2H-barium nickelate, interstitial Ba diffusion, ion charge: 2, path: the easiest | r2SCAN+U on a learned potential's paths | migration energy 1.27 eV
AlN [P63mc], Fe migration by the vacancy mechanism, wurtzite, on Al's site, paired with a vacancy of Al, charge -3, unpaired electrons: 5 | DFT-r2SCAN | migration energy barrier E_m parallel to the (0 0 1) plane 2.26 eV | energy of the highest saddle point for an impurity jump 1.39 eV | upper bound to the energy barrier for migration in three dimensions 2.59 eV
zinc blende ZnSe [F-43m], interstitial Mn diffusion, charge state +2, unpaired electrons: 5 | DFT-r2SCAN | migration barrier for 3D percolation 0.69 eV
anatase titanium dioxide [I41/amd], interstitial F diffusion, charge state +1 | DFT-r2SCAN (remark: At the highest saddle the closed shell isn't the lowest electronic state) | migration energy barrier E_m parallel to the (0 0 1) plane 2.72 eV | upper bound to the energy barrier for migration in three dimensions 2.94 eV
polar orthorhombic hafnium oxide, interstitial In diffusion, charge state +3 | RPA+ on HSE06's orbitals (remark: r2SCAN's barrier changed by +0.53 eV from the smaller supercell to the larger, so it may not be converged in the cell's size; r2SCAN's value in the smaller cell, where this and the later corrections are taken, differs from the larger cell's by 0.53 eV; this method missed its lab check) | migration barrier along [0 0 1] 2.26 eV
Ga2Ca3O6 [I4/mmm], vacancy-mediated O self-diffusion, ion charge: -2, path: the easiest | HSE06 on a learned potential's paths | migration energy 0.50 eV
perovskite lanthanum indate, vacancy-mediated O self-diffusion, ion charge: -2, path: the easiest | r2SCAN on a learned potential's paths | migration energy 0.54 eV
garnet YAG [Ia-3d], interstitial Ni diffusion, charge state 0 | DFT-r2SCAN | migration barrier for 3D percolation 0.64 eV
Ga2O3, S migration by the vacancy mechanism, β-phase, on O's site, paired with a vacancy of O, charge +2 | DFT-r2SCAN (remark: this method missed its lab check) | migration barrier along [0 1 0] 2.04 eV
bixbyite yttrium oxide [Ia-3], interstitial Hf diffusion, charge state +2 | DFT-r2SCAN | migration barrier for 3D percolation 2.10 eV
wurtzite-kesterite copper zinc silicon sulfide, vacancy-mediated Cu self-diffusion, ion charge: 1, path: the easiest | HSE06 on a learned potential's paths | migration energy 0.78 eV
zinc blende boron nitride [F-43m], interstitial Hf diffusion, charge state +4 | DFT-HSE06 | migration barrier for 3D percolation 4.28 eV
benitoite-type BaSi4O9, interstitial Ba diffusion, ion charge: 2, path: the easiest | r2SCAN on a learned potential's paths | migration energy 3.73 eV
wurtzite gallium nitride, interstitial Si diffusion, charge state +2 | CCSD(T) embedded in RPA+ (remark: In r2SCAN a form with the displaced host atom further from the guest, or the host further rearranged, lies up to 0.3 eV below the lowest compact form; this method missed its lab check) | energy barrier for diffusion within the (0 0 1) plane 1.19 eV
GaAs, Mg migration by the vacancy mechanism, zinc-blende, on Ga's site, paired with a vacancy of Ga, charge -4 | DFT-HSE06 (remark: The guest and the vacancy have formal charges of one sign, so they may repel, and be kept together only by the definition; In r2SCAN a form with the empty site further from the guest, or the host further rearranged, lies up to 0.2 eV below the lowest compact form; The r2SCAN search in 216 sites also met a path whose top is at only about 1.8 eV; this method missed its lab check) | migration energy E_m for 3D transport 2.11 eV
diamond-cubic silicon [Fd-3m], interstitial Ga diffusion, charge state +1 | DFT-HSE06 | migration barrier for 3D percolation 1.38 eV
SnO2 [P42/mnm], Ti migration by the vacancy mechanism, rutile, on Sn's site, paired with a vacancy of Sn, charge -4 | DFT-HSE06 | migration barrier along [0 0 1] 3.27 eV | energy of the highest saddle point for an impurity jump 2.40 eV
ZnCdSe2 [R3m], interstitial Zn diffusion, ion charge: 2, path: the easiest | HSE06 on a learned potential's paths | migration energy 0.72 eV
RbF, Rb migration by the vacancy mechanism, rock-salt, charge -1 | RPA+ on r2SCAN's orbitals | migration barrier for a nearest-neighbor hop of 3.99 Å 0.75 eV
C, Si migration by the interstitial mechanism, diamond-cubic, charge 0, unpaired electrons: 2 | DFT-r2SCAN (remark: If the spin changes on the way, to 0 unpaired electrons, the barrier in r2SCAN could be as low as 4.75 eV; If the spin changes on the way, to 0 unpaired electrons, the barrier in HSE06 could be as low as 4.83 eV, or lower if opposite spins part) | migration energy E_m for 3D transport 6.55 eV
ZrO2 [P21/c], Cr migration by the interstitial mechanism, monoclinic, charge +3, unpaired electrons: 3 | DFT-r2SCAN | migration barrier along [1 0 1] 2.28 eV | upper bound to the energy barrier for migration in three dimensions 2.90 eV
La2BaO4 [Pnma], vacancy-mediated Ba self-diffusion, ion charge: 2, path: the easiest | r2SCAN on a learned potential's paths | migration energy 0.72 eV
zinc blende cadmium telluride, interstitial Li diffusion, charge state +1 | RPA+ on HSE06's orbitals (remark: this method missed its lab check) | migration energy E_m for 3D transport 0.32 eV
Ge, Mo migration by the interstitial mechanism, diamond-cubic, charge +1, unpaired electrons: 1 | RPA+ on HSE06's orbitals (remark: The search reached its limit of time before it had tried every likely hop, so a lower path is likelier than usual; The program warned of excitonic_instability at the lowest form or on the highest hop, so an electronic state may not be the lowest; If the spin changes on the way, to 3 unpaired electrons, the barrier in r2SCAN could be as low as 0.68 eV; If the spin changes on the way, to 5 unpaired electrons, the barrier in r2SCAN in the smaller cell could be as low as 0.83 eV; The program warned of gap_may_close) | migration energy E_m for 3D transport 1.23 eV
ordered crystalline IGZO [P2/m], interstitial W diffusion, charge state +4 | DFT-HSE06 (remark: In r2SCAN a form with the displaced host atom further from the guest, or the host further rearranged, lies up to 0.8 eV below the lowest compact form) | migration barrier along [0 1 0] 1.16 eV
zinc blende ZnS [F-43m], Cu–vacancy pair moving on the Zn sublattice, charge state -3 | DFT-r2SCAN (remark: The guest and the vacancy have formal charges of one sign, so they may repel, and be kept together only by the definition) | migration barrier for 3D percolation 1.19 eV | energy of the highest saddle point for an impurity jump 1.04 eV
orthorhombic disilicon dinitride oxide [Cmc21], interstitial Fe diffusion, charge state +2, unpaired electrons: 4 | DFT-HSE06 | migration barrier along [0 0 1] 0.60 eV
strontium hexagallate magnetoplumbite, vacancy-mediated O self-diffusion, ion charge: -2, path: the easiest | r2SCAN on a learned potential's paths | migration energy 1.13 eV
CsCl, Cl migration by the vacancy mechanism, CsCl-type, charge +1 | RPA+ on r2SCAN's orbitals (remark: not checked against measurements) | migration barrier for a nearest-neighbor hop of 4.14 Å 0.35 eV
SrTiO3, O migration by the vacancy mechanism, tetragonal, charge +2 | CCSD(T) embedded in RPA+ (remark: not checked against measurements) | migration barrier for a nearest-neighbor hop of 2.77 Å 0.50 eV
hexagonal lanthanum oxide [P-3m1], Si–vacancy pair moving on the La sublattice, charge state -2 | DFT-r2SCAN (remark: The lowest form's or the saddle's largest moves, in the smaller cell and then in HSE06, add up to over 0.8 Å, so HSE06's value is less sure) | migration energy barrier E_m parallel to the (0 0 1) plane 2.25 eV | energy of the highest saddle point for an impurity jump 2.25 eV | upper bound to the energy barrier for migration in three dimensions 3.31 eV
In2Ba3O6 [I4/mmm], vacancy-mediated O self-diffusion, ion charge: -2, path: the easiest | HSE06 on a learned potential's paths | migration energy 0.49 eV